Task: estimate the DD-PBE0 on HSE06 geometries result for Be on Ga's site next to Fe on Ga's site in β-Ga2O3 [C2/m] (charge -1, spin 5/2, on the Ga site with 4 O at a mean 1.84 Å and the Ga site with 6 O at a mean 2.00 Å, about C1 symmetry, nucleus: O with 2 Ga at 1.83 Å and 1 Fe at 1.97 Å, 1.97 Å from the atom with the most spin).
Answer: ¹⁷O isotropic hyperfine coupling constant -15.9 MHz, anisotropic part b of the ¹⁷O hyperfine interaction (A∥ = a_iso + 2b) -2.09 MHz, ¹⁷O nuclear quadrupole coupling e²Qq/h 5.99 MHz and ∫(ρ↑ − ρ↓) dV over the atom's Voronoi cell 0.100 electrons

Task: estimate the r2SCAN molecular dynamics result for a knocked-on gallium atom in ordered In₀.₅Ga₀.₅As (CuAu-ordered zinc blende, PKA bonded to 4 As, 144-atom supercell, 0 K, recoil ≈3° off [100], 51° from the nearest bond direction, impact parameter 1.9 Å to the As atom 4.5 Å ahead).
Answer: peak displacement of the struck atom (6.91 eV recoil) 2.96 Å, peak displacement of the struck atom (8.29 eV recoil) 3.27 Å, peak displacement of the struck atom (9.95 eV recoil) 3.59 Å, peak displacement of the struck atom (11.9 eV recoil) 3.90 Å, peak displacement of the struck atom (14.3 eV recoil) 4.23 Å and peak displacement of the struck atom (15.7 eV recoil) 4.42 Å

Q: What does transition-state theory on RPBE//r2SCAN+rVV10 give for the reaction GeH3Cl(g) → GeH3* + Cl* (dissociative adsorption) at two bonded surface atoms (bare Ge and bare Ge) on otherwise H-covered Ge(110) (1.36 nm² cell) (remark: r2SCAN+rVV10 missed its lab check on barriers)?
A: The log rate (base 10, s⁻¹ per free site) with the gas at 1 Torr as the initial state, at 300 °C is -4.6, the log rate (base 10, s⁻¹ per free site) with the gas at 1 Torr as the initial state, at 400 °C is -3.7 and the log rate (base 10, s⁻¹ per free site) with the gas at 1 Torr as the initial state, at 500 °C is -3.0.

Task: estimate the PBE0-D3(BJ) on r2SCAN+rVV10 geometries result for the reaction Ge-Se + HCl → Ge-Cl + H-Se of one molecule with one Ge-Se bond in amorphous-phase GeSe (single 2.55 Å bond picked for low TS energy, attacked Ge 2-fold coordinated by Se, leaving Se 2-fold coordinated by Ge, bond angle at that Se 107°) (remark: a learned potential made the glass; the attacked bond doesn't fully break).
Answer: calculated HOMO–LUMO gap of the transition-state cell at Γ 1.90 eV and calculated Γ-point band gap of the product supercell 1.86 eV

Task: estimate the HSE06 (partly with r2SCAN force constants) + T-matrix and Boltzmann transport result for rhenium substituting for gallium (Re_Ga) in wurtzite GaN [P6₃mc] (defects with charge +2 and 2 unpaired electrons, no phonon scattering by free carriers, mean over crystal directions) (remark: the same calculation in r2SCAN missed its lab check on dopants that give free carriers; the defect's scattering is probably a little low; leaves out scattering by the defect's spin or reorientation; from a small supercell, whose images affect the defect strongly).
Answer: 300 K lattice thermal conductivity at a defect density of 1E17 cm-3 238 W/(m K), lattice thermal conductivity (LTC) with 1 × 10^18 defects/cm^3 at T = 300 K 230 W/(m K), lattice heat conductivity for 1 × 10¹⁹ defects per cubic centimeter at 300 K 185 W/(m K), 300 K lattice thermal conductivity at a defect density of 1E20 cm-3 90.9 W/(m K) and κ_lat(300 K) at a defect concentration of 1×10²¹ cm⁻³ 31.6 W/(m K)

Q: What does DD-PBE0 on HSE06 geometries give for Ni on Al's site in α-Al2O3 [R-3c] (charge 0, spin 1/2, about C1 symmetry, nucleus: Ni with 6 O at 1.87 to 2.01 Å, part of the defect and with the most spin)?
A: The ∫(ρ↑ − ρ↓) dV over the atom's Voronoi cell is 0.907 electrons.

Task: estimate the DFT-r2SCAN result for the 15 O atoms (those within 4 Å of the defect) at an O vacancy holding one H (charge -1; as H on metal; the missing O was bonded to 1 In and 2 Ga; nearest metals Ga at 1.6 Å, In at 1.7 Å, Ga at 2.1 Å, In at 3.5 Å and In at 3.6 Å) in amorphous 4:1:1 indium-gallium-zinc oxide (remark: not checked against measurements; a learned potential made the glass; it may ionize in a larger cell; metals trap two of the electrons, and in HSE06 such forms are almost never as stable as charge +1; without the cell's charged background, about 0.2 eV higher per unit of positive charge).
Answer: average initial-state O 1s BE shift vs. the same atoms in the defect-free cell -0.09 eV

Task: estimate the PBE0-D3(BJ)//ωB97X-D3(BJ) result for the gas-phase oxidative addition Rh(MeCp) + SiHCl3 → RhH(SiCl3)(MeCp) (remark: the same calculation in ωB97M-V missed its lab check on transition metals' reaction enthalpies; an atom bridges the metal and another atom in the product).
Answer: enthalpy of reaction at 298 K -226.4 kJ mol⁻¹

Task: estimate the DFT-r2SCAN result for an O atom (bonded to 3 In; 2.82 Å from the defect) at an O vacancy with one H 2.8 Å away (charge -1; as H on metal; the missing O was bonded to 3 In; the metals nearest to the vacant site are In at 1.6 Å, In at 1.8 Å, In at 2.3 Å, In at 3.2 Å and Ga at 3.6 Å) in amorphous 3:1:1 indium-gallium-zinc oxide (remark: such values missed their lab check; a learned potential made the glass; it may ionize in a larger cell; metals trap two of the electrons, and in HSE06 such forms are almost never as stable as charge +1).
Answer: ¹⁷O quadrupole coupling C_Q (eQV_zz/h) 4.66 MHz and electric field gradient asymmetry parameter 0.80

Task: estimate the PBEsol on rescaled r2SCAN geometries result for one additional Cl atom incorporated in an amorphous Ru₇₂B₂₈ matrix (one cell, most favorable site, Ru–2.30/2.30/2.32/2.33/2.49/2.85 Å, ZPE neglected) (remark: not checked against measurements; a most stable site has a host atom moved to another place, and a lower one may have been missed; a learned potential made the glass).
Answer: energy change per atom on dissolving from Cl₂ gas into the most stable site 1.89 eV

Q: What does r2SCAN on r2SCAN+rVV10 geometries give for hexagonal 2H-MoS₂ (P63/mmc) with S sites 1.56% occupied by Br (5.8×10²⁰ dopants/cm³) (bulk layered host, neutral dopants in periodic supercell geometry, lattice held at undoped r2SCAN+rVV10 values, site sym. m, w/o SOC) (remark: not checked against measurements; another form is close in energy, and other methods may prefer it)?
A: The energy shift upon doping of the lowest majority-spin level of the split conduction band minimum is -0.370 eV, the spectral weight carried by the lowest component of the split majority-spin conduction band edge is 13 %, the shift of the second-lowest majority-spin component of the split CBM relative to the undoped CBM is -0.058 eV, the share of spectral weight in the second-lowest sublevel of the split CBM, majority spin is 53 %, the majority-spin ΔECB of the third-lowest split conduction band edge level on doping is 0.077 eV and the spectral weight of level 3 (third-lowest in energy) of the split conduction band edge, majority spin is 29 %.

Task: estimate the harmonic transition-state theory on optB88-vdW//rev-vdW-DF2 result for the reaction Cu(hfac)(cod)* → Cu(cyclo[CCH2CH2CHCHCH2CH2CH])(hfac)* + H* on Al/Cu-terminated θ-CuAl2(101) (cod: 1,5-cyclooctadiene, hfac: hexafluoroacetylacetonate) (remark: the same calculation in rev-vdW-DF2 missed its lab check on barriers; the surface itself rearranges; it probably has a faster way to split).
Answer: log10(kf/s⁻¹) at 200 °C -0.9, log10(kf/s⁻¹) at 300 °C 1.6, log10(kf/s⁻¹) at 400 °C 3.3, log₁₀(k_−1/s⁻¹), reverse step, per site with θ = 1 for each reacting adsorbate, T = 300 °C 1.7 and log10 of the reaction probability per incident gas molecule at 300 °C 0.0

Task: estimate the r2SCAN on r2SCAN+rVV10 geometries result for reacted GaEt3 (split into C2H5Ga (on Ta), C2H5 (on Ta), C2H4 (on Ta) and H (on Ta)) on bare Ta(110) (coverage 0.81 per nm²) (remark: other products may be lower).
Answer: work function after adsorption 3.81 eV

Task: estimate the r2SCAN+rVV10 result for a slab model of the orthorhombic Pca21 Hf₀.₅Zr₀.₅O₂ (100) surface (free-standing, 6 cation layers) (polar axis c, Hf and Zr in alternate planes, 1×2 cell, bare, doped with 1 La for Hf and 1 F for O per 51 Å² cell, dopants in the second cation layer at the face with the lower vacuum level before doping) (remark: not checked against measurements).
Answer: d_min(La–F) 2.35 Å and average bond vector change in regions remote from the dopants 0.02 Å

Q: What does CCSD(T)//ωB97X-D3(BJ) give for the gas-phase abstraction reaction of SnCl₂ with GeH₃ to give SnCl and GeH₃Cl?
A: The enthalpy of reaction at 298 K is -10.1 kJ mol⁻¹.

Task: estimate the DD-PBE0 on HSE06 geometries result for N on O's site next to interstitial H in HfO2 [Pca21] (charge -1, spin 1/2, on the O site with 3 Hf at a mean 2.10 Å, about C1 symmetry, nucleus: Hf with 7 O at 2.06 to 2.26 Å, with the most spin) (remark: this charge is never the stable one; the electron may be partly the host's own).
Answer: ∫(ρ↑ − ρ↓) dV over the atom's Voronoi cell 0.253 electrons

Q: What does r2SCAN+rVV10 give for the tetragonal (P42/nmc) phase of Hf₀.₇₅Zr₀.₂₅O₂ doped with Mg on 3.12% of cation sites, with 1.56% of the O sites vacant for charge compensation (zero external stress, random alloy modelled by one Hf₂₃Zr₈MgO₆₃ SQS)?
A: The ECN(Mg) is 4.9, the average first-shell bond length of Mg is 2.088 Å, the ECN(Hf) is 6.6, the average first-shell bond length of Hf is 2.135 Å, the ECN(Zr) is 6.7 and the average first-shell bond length of Zr is 2.158 Å.

Q: What does harmonic transition-state theory on RPBE//rev-vdW-DF2 give for the reaction Ru(Cp)* + O* → Ru* + cyclo[CH(O)CHCHCHCH]* on Ru(10-15) (remark: an adsorbate's ring lies on the surface, and has nearly left its metal; the saddle is only one stage's, and another may be higher; the barrier may be far too high, as the path may not begin at the reactant's lowest pose; DFT didn't follow the whole path)?
A: The log10(kf/s⁻¹) at 200 °C, per site at unit coverages is -12.9, the log10(kf/s⁻¹) at 300 °C, per site at unit coverages is -8.4 and the log10(kf/s⁻¹) at 400 °C, per site at unit coverages is -5.2.

Q: What does harmonic transition-state theory on rev-vdW-DF2 give for the decomposition of surface-bound CH₃CH₂I to surface-bound CH₃CHI and H on Mo(110) with 5.3 coadsorbed Br atoms per nm² (supercell area of 1.12 nm²) (remark: this method missed its lab check on clean surfaces' barriers; the layer rearranges into a higher form than its reference, and a lower one may exist; the path may rise further; only an estimate, as no saddle converged; further bonds break past the saddle)?
A: The log10(kf/s⁻¹) at 200 °C is -8.6, the log10(kf/s⁻¹) at 300 °C is -4.7 and the log10(kf/s⁻¹) at 400 °C is -2.0.

Q: What does r2SCAN+rVV10 give for a bilayer of GaSe-type Ga2SSe (S-Ga-Ga-Se from the bottom) on PtSe2 with its upper layer shifted 7/12 of the cell's long diagonal from AbC CaaC stacking (sites lettered from the bottom, anions in capitals, strained to a common lattice, AbC AbbA is at 1/3) (remark: not checked against measurements)?
A: The energy relative to AbC AbbA stacking is 8.62 meV per unit cell, the vertical distance between the nearest atomic planes of adjacent layers is 3.246 Å and the potential step ΔV (upper minus lower vacuum) is 289.8 mV.

Task: estimate the LAK on r2SCAN geometries result for a Zn atom (bonded to 4 O; 2.86 Å from the defect) at an O vacancy (charge +2; the missing O was bonded to 3 In; nearest metals In at 2.3 Å, In at 2.7 Å, In at 2.8 Å, Zn at 2.9 Å and Zn at 3.0 Å) in amorphous In-Zn mixed oxide with a molar In-to-Zn ratio of 2:1 (remark: such values missed their lab check; a learned potential made the glass; includes a lasting rearrangement of the glass).
Answer: ⁶⁷Zn quadrupolar coupling constant C_Q -20.3 MHz

Q: What does r2SCAN+rVV10//rev-vdW-DF2 give for the reaction Al(CH3)2(Cp)* → Al(CH3)2* + (Cp)* on Al-terminated D023-ZrAl3(110) (remark: this method puts whole depositions too far uphill)?
A: The energy change of the surface reaction, each species adsorbed on its own is -0.16 eV.

Q: What does r2SCAN+rVV10 give for the band of the bend of CH bonded to two C and Ru (mixed with the C-C stretch of CH bonded to two C and Ru; the 3rd highest in wavenumber of 6 such; 2 modes per cell) at the reacting site after the step RuCp2 → Ru(C5H5)* + C5H5* on pristine Ir(111) (1.0 nm² surface cell) (remark: the product may have lower forms)?
A: The contribution of the assigned motion to the band is 66 %.

Task: estimate the LAK ΔSCF on r2SCAN geometries result for an O atom (of a hydroxyl; neighbours Zn at 1.96 Å (which has 4 O), Zn at 2.01 Å (4 O); H at 0.969 Å; 0.97 Å from the defect) at interstitial H (charge -1; as a hydroxyl; nearest metals Ga at 2.3 Å, Zn at 2.3 Å, Zn at 2.6 Å, Zn at 2.7 Å and Zn at 2.8 Å) in amorphous 1:3:6 indium-gallium-zinc oxide (remark: a learned potential made the glass; metals trap two of the electrons, and in HSE06 such forms are almost never as stable as charge +1; without the cell's charged background, about 0.2 eV higher per unit of positive charge).
Answer: ΔEB(O 1s) with respect to the pristine-film O average 0.26 eV

Task: estimate the CCSD(T)//ωB97X-D3(BJ) result for the gas-phase dissociation ScEt3 → ScEt2 + C2H5 (remark: not checked against measurements).
Answer: BDE(0 K) 3.07 eV

Task: estimate the DFT-HSE06 result for a Si vacancy near the interface of Si2N2O on Si(001) (3.5 Å into the Si from interface 1, at a site bonded to 4 Si) (remark: one site in one model; one charge is only metastable; a nearby site is lower; a lower state of another sort isn't counted; a broken-symmetry spin state; this method missed its lab check).
Answer: vertical transition level relative to the Si valence band maximum, q = +2 → +1 -0.13 eV, relaxation energy after the vertical transition from charge +2 to +1 0.15 eV and mass-weighted displacement ΔQ between charge states +2 and +1 2.3 amu^½ Å

Task: estimate the DFT-HSE06 result for a Ge-centred dangling bond with Si₂Ge back-bonds near the SiO₂/Si₀.₂₅Ge₀.₇₅(001) interface with Si₀.₂₅Ge₀.₇₅ at its own relaxed lattice constant (1.4 Å into the Si0.25Ge0.75 from interface 1, total charge +1, reaction: Ge-H → bare Ge + H in a nearby bond) (remark: one path at one site in one model; this method missed its lab check).
Answer: back-reaction barrier, Eb,rev 0.55 eV

Q: What does LAK on r2SCAN geometries give for an O atom (bonded to 4 In; 2.88 Å from the defect) at an O vacancy holding two H (charge +2; as one H on metal and a hydroxyl; the missing O was bonded to 2 In and 1 Ga; nearest metals Ga at 1.8 Å, In at 2.0 Å, In at 2.3 Å, In at 3.2 Å and In at 3.5 Å) in amorphous 10:1:1 indium-gallium-zinc oxide (remark: such values missed their lab check; a learned potential made the glass; the sign means little, as η is near 1)?
A: The ¹⁷O quadrupole coupling C_Q (eQV_zz/h) is 2.11 MHz.

Task: estimate the PBEsol on HSE06 geometries result for iridium substituting for zinc (Ir_Zn) in zincite (ZnO) (charge +2, spin 1/2, about Cs symmetry, nucleus: Ir with 5 O at 1.92 to 2.07 Å, part of the defect and with the most spin) (remark: transition-metal guests' couplings missed their lab check; sensitive to the k-mesh; much of the isotropic part may be the PAW potential's error; the PAW potential made test molecules' isotropic parts too large; rough, as it's sensitive to the k-mesh; the orbital term is left out, and may be large; the isotropic part lacks core polarization).
Answer: ¹⁹³Ir isotropic hyperfine parameter a 31.4 MHz

Q: What does detailed balance with unit sticking on rev-vdW-DF2 give for Al(N(CH3)2)F2 adsorbed on Al/Ru-terminated RuAl(110) (remark: this method missed its lab check on binding energies)?
A: The common logarithm of the desorption rate coefficient k_des in s⁻¹ at 200 °C is -5.9, the common logarithm of the desorption rate coefficient k_des in s⁻¹ at 300 °C is -1.7 and the common logarithm of the desorption rate coefficient k_des in s⁻¹ at 400 °C is 1.2.

Q: What does r2SCAN+rVV10 give for the ligand transfer F* + Si(CH3)4 → CH3* + SiF(CH3)3, which hands CH3 to a top Sn atom (originally bonded to 5 O and 1 F) on SnO₂(110) (rutile, fluorinated, F coverage 9.3 nm⁻²) (1.29 nm² supercell) (remark: this method missed its lab check on barriers; a higher saddle may lie on the way; a lower path may exist; sensitive to the slab's thickness; the product has a lower form)?
A: The overall energy barrier, desorption included (largest energy rise from any state to any later state) is 1.46 eV.

Q: What does optB88-vdW on rev-vdW-DF2 geometries give for an ordered monolayer of the thiol C11H25NS (R-SH → RS* + ½ H2, R = 11-aminoundecyl) on clean platinum (111) surface (1-molecule cell, 5 molecules/nm²) (remark: this kind of calculation missed its lab check; such changes were mostly too negative; noisy by about 0.05 eV)?
A: The ΔWF upon coating is -2.79 eV.